InBSb₂ [P4̄m2, No. 115]; r2SCAN meta-GGA; formation energy from the elements 0.3 eV/atom
TiMo₂Te₆ [C2/m, No. 12]; r²SCAN+rVV10; formation energy from the elements -0.4 eV/atom
BaSrV2O7 [C2]; r²SCAN+D3(BJ); formation energy from the elements -3.0 eV/atom
Zn₂Au₂SrMg [P3̄m1, No. 164]; DFT-LDA; formation energy from the elements -0.5 eV/atom
SnCoMg₂ [P6₃/mmc, No. 194]; r2SCAN meta-GGA; formation energy from the elements 0.0 eV/atom
ordered Ta₀.₅Nb₀.₅CuSi₂ [P4mm, No. 99]; optPBE-vdW; formation energy from the elements -0.3 eV/atom
AlCuFe [P4/nmm, No. 129]; HSE06 hybrid DFT; formation energy from the elements -0.2 eV/atom
ScB₄N₅ [I4̄m2, No. 119]; MACE-MPA-0 (machine-learned potential); formation energy from the elements -1.0 eV/atom
Cu₅AgPt₂ [P4/mmm, No. 123]; PET-OMat-S (machine-learned potential); formation energy from the elements -0.1 eV/atom
Sn₃N₄ (tin nitride) [R3̄m, No. 166]; HSE06 hybrid DFT; formation energy from the elements 0.6 eV/atom
NiCo₃Zr₈ [P422, No. 89]; LAK (remark: doubtful: it includes the strain energy of another functional's geometry); formation energy from the elements -0.1 eV/atom
Y₃LaO₆ [R3, No. 146]; SevenNet-0 (machine-learned potential); formation energy from the elements -3.5 eV/atom
CoIrMoW [Pmmm, No. 47]; r²SCAN+rVV10; formation energy from the elements -0.1 eV/atom
CaCl2 [P42/mnm]; PET-OMAD-S (machine-learned potential); formation energy from the elements -2.4 eV/atom [experimental value: CaCl2 (Pnnm): formation enthalpy -795.8 kJ/mol]
TiPdGe [P-62m]; SOGGA; formation energy from the elements -0.8 eV/atom
PbFr₂Cl₄ [I4/mmm, No. 139]; PET-MAD-S 1.6 (machine-learned potential); formation energy from the elements -1.9 eV/atom
Cd₃Mg₃SeTe₅ [P3m1, No. 156]; DFT (PBEsol); formation energy from the elements -0.6 eV/atom
ZnMg₆O₇ [I4/mmm, No. 139]; SevenNet-0 (machine-learned potential); formation energy from the elements -2.5 eV/atom
CuHf₂ZrN [P4/mmm, No. 123]; DFT-LDA; formation energy from the elements -1.0 eV/atom
Al₂CuAgTe₄ [I4̄2m, No. 121]; DFT (PBEsol); formation energy from the elements -0.3 eV/atom
Mg3Cu2ZnSi2 [P3m1]; rVV10; formation energy from the elements 0.0 eV/atom
Ag₃Pt [Pm3̄m, No. 221]; r2SCAN meta-GGA; formation energy from the elements 0.0 eV/atom
InAgTi [P6₃/mmc, No. 194]; PET-OMat-S (machine-learned potential); formation energy from the elements 0.0 eV/atom
stannite copper cadmium germanium selenide; PET-MAD-S 1.6 (machine-learned potential); formation energy from the elements -0.4 eV/atom